## W₂In₂PC (Amm2)
PET-OMAD-S (machine-learned potential) results
remark: doubtful: it includes the strain energy of another functional's geometry
E_form: 0.19 eV atom⁻¹

## GdNaInHg (P4/nmm)
DFT-r2SCAN results
E_form: -0.38 eV atom⁻¹

## Sc₂Se₂Te, 2D slab
MACE-MPA-0 (machine-learned potential) results
E_form: -1.50 eV atom⁻¹

## TbCrTeO₆ (P3̄1c)
PBE+U results
E_form: -2.54 eV atom⁻¹

## HfWN2 (Ama2)
PET-MAD-S 1.6 (machine-learned potential) results
E_form: -1.10 eV atom⁻¹

## RbAu₄Ga₆ (P6̄m2)
PBEsol+D3 results
remark: doubtful: it includes the strain energy of another functional's geometry
E_form: -0.29 eV atom⁻¹

## NaLiSO (P3m1)
SevenNet-0 (machine-learned potential) results
E_form: -1.03 eV atom⁻¹

## CsRbPdIBr₅ (Imm2)
DFT-r2SCAN results
E_form: -1.25 eV atom⁻¹

## SnSi5C4Ge2 (P3m1)
PET-OMat-S (machine-learned potential) results
E_form: 0.32 eV atom⁻¹

## Pt₃PdGeSi₃ (Pm)
DFT-PBE results
remark: doubtful: it includes the strain energy of another functional's geometry
E_form: -0.59 eV atom⁻¹

## ZrNbN₂ (P4/mmm)
DFT (LDA) results
E_form: -1.79 eV atom⁻¹

## In₂GaAs₂P₅ (R3m)
DFT-PBEsol results
E_form: 0.00 eV atom⁻¹

## MoP (P63/mmc)
DFT-PBEsol results
E_form: -0.30 eV atom⁻¹

## In₇PAs₆ (R3m)
SevenNet-0 (machine-learned potential) results
E_form: -0.22 eV atom⁻¹

## MgCd₂BeS₄ (P3m1)
PET-OMat-S (machine-learned potential) results
E_form: -0.84 eV atom⁻¹

## Mo2SSe2Te (P3m1)
PBE+D3(BJ) results
E_form: -0.62 eV atom⁻¹